MnC6H2O4N2·2H2O in P-1 by DFT-HSE06 -> high-frequency dielectric constant 2.85, index of refraction (n) 1.69, birefringence 0.373, sub-gap reflectivity R 0.065, high-frequency polarizability α∞ 17.9 Å³ per formula unit
S1 Se3 Sn4 in Pm by DFT-HSE06 -> high-frequency dielectric constant 13.9, index of refraction (n) 3.73, birefringence 0.245, sub-gap reflectivity R 0.333, high-frequency polarizability α∞ 41.2 Å³ per formula unit
Nb1 O5 Sb1 in C2/c by DFT-HSE06 -> high-frequency dielectric constant 4.54, index of refraction (n) 2.13, birefringence 0.198, sub-gap reflectivity R 0.130, high-frequency polarizability α∞ 11.1 Å³ per formula unit
Cr1 Cu1 O12 V4 in C2 by DFT-HSE06 -> high-frequency dielectric constant 5.24, index of refraction (n) 2.29, birefringence 0.153, sub-gap reflectivity R 0.154, high-frequency polarizability α∞ 32.9 Å³ per formula unit
Ruddlesden–Popper Li2SrNb2O7 in I4/mmm by DFT-r2SCAN (remark: has imaginary modes) -> high-frequency dielectric constant 4.73, index of refraction (n) 2.17, birefringence 0.122, sub-gap reflectivity R 0.137, high-frequency polarizability α∞ 18.7 Å³ per formula unit, highest longitudinal-optic (LO) polar mode frequency 837 1/cm
lead(II) zirconate in R-3c by DFT-HSE06 -> high-frequency dielectric constant 5.58, index of refraction (n) 2.36, birefringence 0.037, sub-gap reflectivity R 0.164, high-frequency polarizability α∞ 10.2 Å³ per formula unit [measured: PbZrO3 (Pbam): electronic permittivity = 4.8, refractive index = 2.16 (at 589 nm, least principal value)]
Mg3 N6 Ti2 Zr1 in C2/m by DFT-r2SCAN (remark: has imaginary modes) -> high-frequency dielectric constant 9.24, index of refraction (n) 3.04, birefringence 0.640, sub-gap reflectivity R 0.255, high-frequency polarizability α∞ 21.7 Å³ per formula unit, highest longitudinal-optic (LO) polar mode frequency 698 1/cm
Ba5Bi2OSe in P4/mmm by r2SCAN and r2SCAN+rVV10 (remark: has imaginary modes) -> high-frequency dielectric constant 7.91, index of refraction (n) 2.81, birefringence 0.120, sub-gap reflectivity R 0.226, high-frequency polarizability α∞ 56.2 Å³ per formula unit, highest longitudinal-optic (LO) polar mode frequency 261 1/cm
O5 Sr2 W1 in Cmcm by DFT-r2SCAN (remark: has imaginary modes) -> high-frequency dielectric constant 3.72, index of refraction (n) 1.93, birefringence 0.156, sub-gap reflectivity R 0.100, high-frequency polarizability α∞ 15.2 Å³ per formula unit, highest longitudinal-optic (LO) polar mode frequency 842 1/cm
Ga2 In6 O8 Pt1 in Fm-3m by DFT-HSE06 -> high-frequency dielectric constant 5.99, index of refraction (n) 2.45, birefringence 0.000, sub-gap reflectivity R 0.176, high-frequency polarizability α∞ 37.6 Å³ per formula unit
BaZn2Ti2O7 in Imm2 by DFT-r2SCAN -> high-frequency dielectric constant 4.59, ionic dielectric constant ε_ion 17.8, index of refraction (n) 2.14, birefringence 0.207, sub-gap reflectivity R 0.132, high-frequency polarizability α∞ 19.7 Å³ per formula unit
Ca1 O8 V3 in C2/m by PBEsol+U -> high-frequency dielectric constant 5.00, ionic dielectric constant ε_ion 14.0, index of refraction (n) 2.24, birefringence 0.275, sub-gap reflectivity R 0.146, high-frequency polarizability α∞ 21.7 Å³ per formula unit
iodic anhydride in P21/c by DFT-r2SCAN -> high-frequency dielectric constant 4.63, ionic dielectric constant ε_ion 25.6, index of refraction (n) 2.15, birefringence 0.392, sub-gap reflectivity R 0.133, high-frequency polarizability α∞ 14.4 Å³ per formula unit
Li1 Mo2 O8 Tl3 in P63mc by DFT-r2SCAN -> high-frequency dielectric constant 3.95, ionic dielectric constant ε_ion 19.9, index of refraction (n) 1.99, birefringence 0.024, sub-gap reflectivity R 0.109, high-frequency polarizability α∞ 29.2 Å³ per formula unit
Ag3InF6 in R-3c by DFT-r2SCAN -> high-frequency dielectric constant 2.78, ionic dielectric constant ε_ion 4.39, index of refraction (n) 1.67, birefringence 0.025, sub-gap reflectivity R 0.063, high-frequency polarizability α∞ 14.0 Å³ per formula unit
dicalcium nitride hydride in Fd-3m by DFT-HSE06 -> high-frequency dielectric constant 4.58, index of refraction (n) 2.14, birefringence 0.000, sub-gap reflectivity R 0.132, high-frequency polarizability α∞ 8.27 Å³ per formula unit
La3 Mo2 O10 in P1 by r2SCAN+U and HSE06 -> high-frequency dielectric constant 4.40, ionic dielectric constant ε_ion 19.3, index of refraction (n) 2.10, birefringence 0.109, sub-gap reflectivity R 0.126, high-frequency polarizability α∞ 27.3 Å³ per formula unit
Cu1 K1 S4 Tb2 in Cmcm by DFT-r2SCAN -> high-frequency dielectric constant 5.86, ionic dielectric constant ε_ion 8.19, index of refraction (n) 2.42, birefringence 0.231, sub-gap reflectivity R 0.173, high-frequency polarizability α∞ 27.1 Å³ per formula unit
UO2(O2)·4H2O in C2/c by r2SCAN and r2SCAN+rVV10 -> high-frequency dielectric constant 2.82, ionic dielectric constant ε_ion 2.73, index of refraction (n) 1.68, birefringence 0.224, sub-gap reflectivity R 0.064, high-frequency polarizability α∞ 14.3 Å³ per formula unit [measured: refractive index = 1.68 (studtite, at 589 nm, greatest principal value)]
Al1 As1 Ca1 O1 in P63mc by DFT-r2SCAN -> high-frequency dielectric constant 5.79, ionic dielectric constant ε_ion 5.76, index of refraction (n) 2.41, birefringence 0.378, sub-gap reflectivity R 0.170, high-frequency polarizability α∞ 10.9 Å³ per formula unit
Bi3 O7 Ta1 in C2221 by DFT-r2SCAN (remark: has imaginary modes) -> high-frequency dielectric constant 6.01, index of refraction (n) 2.45, birefringence 0.050, sub-gap reflectivity R 0.177, high-frequency polarizability α∞ 24.5 Å³ per formula unit, highest longitudinal-optic (LO) polar mode frequency 861 1/cm
Sr4MnRuO8 in Cmmm by DFT-HSE06 -> high-frequency dielectric constant 4.68, index of refraction (n) 2.16, birefringence 0.052, sub-gap reflectivity R 0.135, high-frequency polarizability α∞ 25.3 Å³ per formula unit
S8 Tl1 V5 in Cm by r2SCAN and HSE06 -> high-frequency dielectric constant 10.5, ionic dielectric constant ε_ion 8.60, index of refraction (n) 3.24, birefringence 0.468, sub-gap reflectivity R 0.280, high-frequency polarizability α∞ 46.6 Å³ per formula unit
InS in Pnnm by DFT-HSE06 -> high-frequency dielectric constant 7.48, index of refraction (n) 2.73, birefringence 0.423, sub-gap reflectivity R 0.216, high-frequency polarizability α∞ 8.11 Å³ per formula unit